{"formula": "HfZrO4", "sg": "Pc", "case": "complex of hydrogen at an interstitial site and a fluorine-for-oxygen substitution (H(i)–F(O)), polar orthorhombic phase, Hf and Zr in alternate (001) planes, charge +1, spin 1/2, on the O site with 1 Hf and 2 Zr at a mean 2.11 Å, about C1 symmetry, nucleus: O with 2 Hf at 2.14 to 2.18 Å and 2 Zr at 2.14 to 2.18 Å, 2.18 Å from the atom with the most spin", "xc": "DD-PBE0 on HSE06 geometries", "remark": "this charge is never the stable one", "isotropic hyperfine parameter a for ¹⁷O [MHz]": -2.96, "b(¹⁷O) in A∥ = a + 2b [MHz]": -6.73, "quadrupolar coupling constant χ of oxygen-17 [MHz]": -0.80, "net unpaired spin inside the atomic Voronoi polyhedron [electrons]": 0.081}
{"formula": "corundum (Al2O3)", "case": "complex of hydrogen at an interstitial site and a missing aluminum atom (H(i)–V(Al)), charge -1, spin 1/2, about C1 symmetry, nucleus: O with 3 Al at 1.87 to 1.94 Å, with the most spin", "xc": "DD-PBE0 on HSE06 geometries", "isotropic hyperfine parameter a for ¹⁷O [MHz]": -54.1, "b(¹⁷O) in A∥ = a + 2b [MHz]": -125, "quadrupolar coupling constant χ of oxygen-17 [MHz]": -13.8, "net unpaired spin inside the atomic Voronoi polyhedron [electrons]": 0.805}
{"formula": "tetragonal SrTiO3", "sg": "I4/mcm", "case": "Al on Ti's site, charge 0, spin 1/2, about C1 symmetry, nucleus: O with 1 Al at 1.92 Å, 1 Ti at 2.16 Å and 3 Sr at 2.75 to 2.81 Å, with the most spin", "xc": "r²SCAN on HSE06 geometries", "remark": "this charge is never the stable one; some of the distortion may be the host's own; in a test radical the isotropic part was over 25% off the all-electron value", "isotropic hyperfine parameter a for ¹⁷O [MHz]": -63.6, "b(¹⁷O) in A∥ = a + 2b [MHz]": -82.0}
{"formula": "InGaZnO4", "sg": "P2/m", "case": "antimony-for-gallium substitution (Sb(Ga)), Ga and Zn ordered in rows, charge +1, spin 1/2, about Cs symmetry, nucleus: O with 1 Sb at 2.02 Å and 3 In at 2.25 to 2.27 Å, 2.02 Å from the atom with the most spin", "xc": "DD-PBE0 on HSE06 geometries", "remark": "this charge is never the stable one", "isotropic hyperfine parameter a for ¹⁷O [MHz]": -89.8, "b(¹⁷O) in A∥ = a + 2b [MHz]": -15.1, "quadrupolar coupling constant χ of oxygen-17 [MHz]": -3.45, "net unpaired spin inside the atomic Voronoi polyhedron [electrons]": 0.094}
{"formula": "sinoite (Si2N2O)", "case": "boron-for-silicon substitution (B(Si)), charge +1, spin 1, about C1 symmetry, nucleus: O with 1 B at 1.42 Å and 1 Si at 1.64 Å, 2.49 Å from the atom with the most spin", "xc": "r²SCAN on HSE06 geometries", "remark": "in a test radical the isotropic part was over 25% off the all-electron value", "isotropic hyperfine parameter a for ¹⁷O [MHz]": -13.2, "b(¹⁷O) in A∥ = a + 2b [MHz]": 4.32}
{"formula": "bixbyite In2O3", "sg": "Ia-3", "case": "missing indium atom (V(In)), charge +1, spin 1, on the In site with 6 O at a mean 2.19 Å, about C1 symmetry, nucleus: O with 3 In at 2.17 to 2.29 Å, with the most spin", "xc": "r²SCAN on HSE06 geometries", "remark": "a lower, rearranged state exists; the state is in doubt; in a test radical the isotropic part was over 25% off the all-electron value", "isotropic hyperfine parameter a for ¹⁷O [MHz]": -43.8, "b(¹⁷O) in A∥ = a + 2b [MHz]": -56.3}
{"formula": "baddeleyite-type HfO2", "case": "interstitial hafnium (Hf(i)), charge +3, spin 1/2, about C1 symmetry, nucleus: O with 4 Hf at 2.04 to 2.22 Å, 2.04 Å from the atom with the most spin", "xc": "DD-PBE0 on HSE06 geometries", "isotropic hyperfine parameter a for ¹⁷O [MHz]": -0.37, "b(¹⁷O) in A∥ = a + 2b [MHz]": -3.96, "net unpaired spin inside the atomic Voronoi polyhedron [electrons]": 0.032}
{"formula": "ZnO", "case": "chromium-for-zinc substitution (Cr(Zn)), charge +2, spin 1, about C3v symmetry, nucleus: O with 4 Zn at 1.94 to 1.99 Å, 3.79 Å from the atom with the most spin, mean of 6 alike", "xc": "DD-PBE0 on HSE06 geometries", "isotropic hyperfine parameter a for ¹⁷O [MHz]": -0.51, "b(¹⁷O) in A∥ = a + 2b [MHz]": -0.21, "quadrupolar coupling constant χ of oxygen-17 [MHz]": 0.32, "net unpaired spin inside the atomic Voronoi polyhedron [electrons]": 0.001}